* dissociation of adsorbed Si(CH3)3(N(C(CH3)(NCH3))(CH3)) into adsorbed Me-amd and adsorbed Si(CH3)3 on Co(0001), Me-amd: N,N'-dimethylacetamidinate: rev-vdW-DF2 nitrogen-silicon distance in the activated complex (bond being broken) 2.20 Å, magnitude of the imaginary frequency at the transition state in the rigid-slab approximation 191 1/cm, q_Bader(ads) at the TS -0.48 e, ZPE(TS) − ZPE(reactant state) -0.05 eV